Calculated properties

Crystal & Space group & Method & Result \\
\hline
La₃RuZn & P1̄, no. 2 & r2SCAN & plasma frequency ωp 2.42 eV; square root of the mean-square Fermi velocity 2.94 ×10⁵ m/s; ρ·λ 26.3 ×10⁻¹⁶ Ω m²; minimum unscreened plasma frequency 2.09 eV; largest principal plasma frequency 2.60 eV; ρ0λ along the best axis 23.5 ×10⁻¹⁶ Ω m² \\
K₂PaU₂Se₆ & C2/m, no. 12 & r2SCAN+rVV10 & conduction-band effective mass 0.75 m_e \\
Bi6MgO7(PO4)2 & C2 & r2SCAN & principal component of the electric field gradient at the magnesium site 1.89 ×10²¹ V/m²; Mg-site field-gradient asymmetry parameter 0.80; magnitude of e²qQ/h at the Mg site 9.11 MHz; highest pure quadrupole resonance frequency of magnesium 2.49 MHz \\
arsenic pentasulfide & Fdd2, no. 43 & r2SCAN+rVV10 & effective mass of electrons along the crystallographic b axis 0.47 m_e; electron effective mass along c 1.7 m_e; me*[100] 2.5 m_e \\
Mg₂Rh₅GaB₂ & P4/mbm, no. 127 & r2SCAN & average interband ε₂ between 800 and 2500 nm 31 \\
KGe3As3 & Pnma & HSE06 & computed Eg^dir 1.30 eV; computed band-gap energy (incl. SOC) 1.16 eV \\
La4O4Te3 & Amm2 & r2SCAN & me*[100] 0.10 m_e; effective mass of electrons along the crystallographic b axis 2.2 m_e; electron effective mass along c 5.1 m_e \\
RbZn₂NpCl₈ & R3̄, no. 148 & r2SCAN+U & occupied Np 5f band centre relative to the VBM -0.26 eV; number of 3p electrons per chlorine atom in filled states 5.6; occupied Cl 3p band centre relative to the VBM -2.76 eV \\